DFT results

binary-encounter-Bethe (BEB) theory on Hartree-Fock orbitals with an ωB97M-V threshold predicts that gaseous RuBr (name: ruthenium monobromide) (remark: not checked against measurements; its ionization threshold is unsure; Hartree-Fock's electronic state may differ from DFT's) has an electron-impact total ionization cross section (TICS) at 10 eV of 0.484 Å², an electron-impact total ionization cross section (TICS) at 12 eV of 1.54 Å², an electron-impact total ionization cross section (TICS) at 15 eV of 3.40 Å², an electron-impact total ionization cross section (TICS) at 20 eV of 5.89 Å², an electron-impact total ionization cross section (TICS) at 30 eV of 8.65 Å² and an electron-impact total ionization cross section (TICS) at 50 eV of 10.4 Å².
optB88-vdW//rev-vdW-DF2 predicts that the elementary step H₂O₂* + Cl* → OOH* + HCl* on Ni(111) (remark: the same calculation in rev-vdW-DF2 missed its lab check; only an estimate, as no saddle converged; a reactant or product has no intact minimum) has an activation barrier with respect to the separately adsorbed reactants of 0.93 eV.